DFT results

compound; case; method; remark; deformation energy of the surface [eV]; ΔE_def of the adsorbate [eV]; ΔE_int of the deformed adsorbate and slab [eV]; non-local van der Waals contribution to the adsorption energy [eV]
CoCp(CO)2 adsorbed on bare GaN(10-10); adsorbed as the whole molecule, 1.01 per square nanometre; r2SCAN+rVV10; -; 1.34; 1.73; -5.91; -0.61
pyridine adsorbed on fluorinated bixbyite Y2O3(111), with 9.3 F per nm²; coverage 0.52 per nm², intact; r2SCAN+rVV10; one of several forms of this termination; 0.14; 0.02; -1.28; -0.24